Calculated properties

NiAs-type PtPb (10-10) surface by RPBE -> RPBE energy barrier for dissociative chemisorption of H2S(g) 0.28 eV, DFT-RPBE transition state energy for dissociative chemisorption of H2S 0.28 eV, RPBE energy of H2S fragments coadsorbed on neighboring sites -1.00 eV